Mg at the Σ3 (112)[1-10] symmetric tilt grain boundary in fcc Ir (substituting for Ir 3.7 Å from the boundary plane, one solute atom per 0.72 nm²) was studied in DFT-r2SCAN (remark: this method missed its lab check), where its E_seg vs. substitutional solute in bulk Ir (E_seg < 0: segregation favored) equals -0.09 eV.